Calculated properties

La2OSeF2 (space group #166) | DFT-HSE06 | calculated direct gap Eg,dir 3.983 eV